Calculated properties

- uncovered (110) face of tantalum, C atom (in C2H5; bonded to 3 H and C, and to Ta of the surface) of reacted ZnEt2 (split into C2H5Zn (on Ta) and C2H5 (on Ta)), coverage 0.81 per nm²: r²SCAN+rVV10 (remark: other products may be lower) shortest bond length C-H 1.09 Å, longest bond length C-H 1.15 Å, bond length C-C 1.53 Å, bond length C-Ta (to the surface) 2.58 Å, height above the adsorbate-free surface's top heavy atom 2.7 Å
- Si(100)-(2×1):H with H–Si–Si–H dimers, C atom (in C9H17N2Zr; bonded to 3 H and N; one of 4 alike) of the adsorbed product of the step Si-H* + ZrCp(NMe2)3 → Si-Zr(C5H5)(NMe2)2* + HNMe2, coverage 0.85 per nm²: r²SCAN+rVV10 (remark: the product may have lower forms) shortest bond length C-H 1.09 Å, longest bond length C-H 1.10 Å, bond length C-N 1.45 Å, height above the adsorbate-free surface's top heavy atom 3.7 Å
- clean β-Si₃N₄(101̄0) surface, C atom (bonded to 3 H and Si; C-Si 1.84 Å; one of 2 alike) of intact adsorbed SiMe3(NMe2), coverage 0.76 per nm²: r²SCAN+rVV10 (remark: a bond of the surface opens) shortest bond length C-H 1.09 Å, longest bond length C-H 1.10 Å, height above the adsorbate-free surface's top heavy atom 3.0 Å
- hydroxylated (1̄11) face of monoclinic-phase HfO₂ bearing 2.3 terminal and 2.3 bridging OH groups per square nanometer, C atom (bonded to 2 H, and to O and Hf of the surface) of intact adsorbed CH2, coverage 0.76 per nm²: r²SCAN+rVV10 (remark: at best metastable, as a reacted form is lower; a bond of the surface opens) shortest bond length C-H 1.09 Å, longest bond length C-H 1.10 Å, bond length C-O (to the surface) 1.48 Å, bond length C-Hf (to the surface) 2.26 Å, height above the adsorbate-free surface's top heavy atom 0.0 Å
- (0001) face of ruthenium with 25% of its hcp hollows filled by oxygen in a 2×2 superstructure, C atom (bonded to 2 H, N and C; C-N 1.47 Å, C-C 1.52 Å; one of 2 alike) of intact adsorbed SiH2(NEt2)2, coverage 0.57 per nm²: r²SCAN+rVV10 (remark: partly dissociated, with a bond stretched by over 18%; at best metastable, as a reacted form is lower; a bond of the surface opens) shortest bond length C-H 1.09 Å, longest bond length C-H 1.10 Å, height above the adsorbate-free surface's top heavy atom 2.5 Å
- OH-terminated m-ZrO₂(1̄11) (4.5 bridging OH nm⁻²), C atom (in C4H12N2Zr; bonded to 3 H and N; one of 4 alike) of the adsorbed product of the step O-H* + O-Zr(NMe2)3* → (O)2Zr(NMe2)2* + HNMe2 (earlier: Zr(NMe2)4 binds at O-H and loses NMe2 as HNMe2), coverage 0.75 per nm²: r²SCAN+rVV10 (remark: the product may have lower forms) shortest bond length C-H 1.09 Å, longest bond length C-H 1.10 Å, bond length C-N 1.45 Å, height above the adsorbate-free surface's top heavy atom 2.5 Å